Computed values

Crystal	Symmetry	System	Functional	Remark	Result
HfTiN<sub>2</sub>	Pmma	-	r2SCAN+SOC	-	cell volume per atom 10.6 Å3/atom
HfRh2Ni	P4/mmm	-	HSE06	-	calculated electronic band gap 0.00 eV
Zn3CdGa2P2N8	P1	-	r2SCAN	-	cell volume per atom 11.0 Å3/atom
In2GaN3	P-3m1	+1.5% uniaxial strain along [0001], other dimensions held	r2SCAN	-	mean nearest-neighbor separation 2.250 angstrom; shortest center-to-vertex distance in the N coordination polyhedron 2.191 angstrom; longest N bond length in the first coordination shell 2.326 angstrom
Cd3HgSb4As2P2	Cm	-	LDA (VWN)	-	average DOS within approximately ±0.4 eV of the Fermi level 0.388 states/eV per atom
Al3PSb2	P3m1	-	PBEsol	without LO-TO splitting	highest phonon wavenumber at q = 0 (without LO–TO splitting) 413 cm^-1
LiBa4AgC2O10	I-42m	-	r2SCAN	-	ΔE<sub>f</sub> -2.26 eV per atom
L12 NiAu<sub>3</sub>	-	-	HSE06	doubtful: it includes the strain energy of another functional's geometry	ΔE<sub>f</sub> 0.14 eV per atom
Li3NbSe2Te2	Cmm2	-	PBEsol	doubtful: two programs disagree under PBEsol	cell volume per atom 32.0 Å3/atom
AuAsS	Cm	-	r2SCAN+D3(BJ)	doubtful	average DOS within approximately ±0.2 eV of the Fermi level 0.385 states/eV per atom
HfGeO<sub>4</sub>	I4<sub>1</sub>/amd	-	MN15	-	calculated electronic band gap 8.23 eV
AlCoCuNi	Pmmm	-	PBEsol	-	ΔE<sub>f</sub> -0.27 eV per atom